Simulation summary

| compound | symmetry | theory | remark | energy above the ground-state hull [meV atom⁻¹] | density ρ [g/cm3] | formation enthalpy with spin-orbit coupling [eV per atom] |
|---|---|---|---|---|---|---|
| monoclinic TbBiCl₆ | C2 | r²SCAN+rVV10 | 4f levels left out | 37 | 3.95 | -1.891 |